Computed values

H interstitial near the interface of fully strained Al0.5Ga0.5N on GaN(0001), Ga-polar (0001) GaN/Al0.5Ga0.5N interface 1, 6.3 Å into the Al0.5Ga0.5N, charge +1 bonded to 1 Ga and 1 N, charge -1 bonded to 1 Al and 2 Ga | TASK (remark: one site in one model; shallow levels aren't counted; its depth differs with its charge) | energetically favoured charge state with EF at the top of the GaN valence band: 1 e | favored charge state under n-type-limit conditions, EF = EC of GaN: -1 e
Al vacancy in the interfacial region of pseudomorphic Al0.25Ga0.75N on GaN(0001), 6.1-Å depth in Al0.25Ga0.75N relative to interface 2, where Al0.25Ga0.75N meets the (000-1) N-face of GaN, 4 bonds to N | DFT (r2SCAN) (remark: one site in one model; shallow levels aren't counted; the defect moves or rebonds away from this site) | energetically favoured charge state with EF at the top of the GaN valence band: 3 e | favored charge state under n-type-limit conditions, EF = EC of GaN: -3 e
an N vacancy near the interface of HfO2 on GaN(0001), 6.2 Å into the GaN from interface 2, the N face, (000-1), of GaN against HfO2, at a site bonded to 4 Ga | HISS (remark: one site in one model; shallow levels aren't counted) | energetically favoured charge state with EF at the top of the GaN valence band: 3 e | favored charge state under n-type-limit conditions, EF = EC of GaN: -1 e
interstitial H near the interface of SiO2 on the polar faces of GaN, depth 1.2 Å in GaN from interface 1 between Ga-face (0001) GaN and SiO2, coordinated by 1 N at q = +1, by 1 Ga at q = -1 | HISS (remark: one site in one model; shallow levels aren't counted; its depth differs with its charge) | energetically favoured charge state with EF at the top of the GaN valence band: 1 e | favored charge state under n-type-limit conditions, EF = EC of GaN: -1 e